{"formula": "ordered Si0.5Sn0.5", "sg": "R-3m", "xc": "DFT-PBEsol", "atomic volume [Å³ per atom]": 27}
{"formula": "ordered KTa0.5Nb0.5O3", "sg": "P4mm", "xc": "DFT-r2SCAN", "calculated lowest direct band-gap energy E_dir [eV]": 2.831}